First-principles data

bare m-HfO₂(1̄11) surface, surface Hf atom (bonded to 6 O, and to O of the adsorbate; 1.1 Å below the adsorbate-free surface's top heavy atom; one of 3 alike) beside intact adsorbed W(CO)6, adsorbate coverage of 0.76 per nm² | HSE06 ΔSCF on r2SCAN+rVV10 geometries (remark: its lab check passed, but had no case like this; its calibration, in a metal, may not carry over; less sure for a transition metal in a compound) | Hf 4f7/2 BE (vs. E_vac of the adsorbate-free surface, one-point calibration to experiment): 21.74 eV